Computed values

Formula, Space group, Method, Reflectance (450 nm) [%], Reflectance (550 nm) [%], Reflectance (633 nm) [%], Reflectance (650 nm) [%]
Mg4RuGa5, I4mm, r2SCAN, 67, 67, 65, 66
rhombohedral Li8Hg3, R-3m, r2SCAN, 88, 90, 90, 90